keatite (SiO2) (P4_32_12), (001) surface, a half-occupied layer of O termination above a half-occupied layer of O, O, 3 Si, O, 2 O, 2 O, O, 3 Si, O, 2 O, 2 O, O, 3 Si, O and 2 O, from the bulk band edges; HSE06; valence band maximum below the vacuum level 11.00 eV; vs experimental value: SiO2 (amorphous): ionisation energy = 9.4 eV
CuHgSCl (Pmma), (001) surface, Cl termination above Cu2Hg, from the bulk band edges; HSE06; valence band maximum below the vacuum level 6.49 eV